Computed values

silver tin chromium selenide (AgSnCrSe3) (Cmcm), (010)-oriented surface, 14.4 Å slab by r²SCAN => mean nearest-neighbour distance 2.562 Å, slab thickness d between the centres of the outermost atoms 12.47 Å, shortest nearest-neighbor distance 2.449 Å